Simulation summary

tin(II) sulfide (space group Pnma, #62) was studied in HSE06, where its band gap of a free layer in HSE06 equals 2.07 eV.
monoclinic germanium arsenide (space group C2/m, #12) was studied in the single-layer tool (HSE06, on r2SCAN+D4's structure), where its band gap of a free layer in HSE06 equals 2.19 eV.
Within the single-layer tool (HSE06, on r2SCAN+D4's structure), 2H-molybdenum(IV) sulfide is found to have a band gap of a free layer in HSE06 of 2.14 eV.
Within the single-layer tool (HSE06, on r2SCAN+rVV10's structure), Bi2OTe2 (space group P4/nmm, #129) is found to have a band gap of a free layer in HSE06 of 0.86 eV.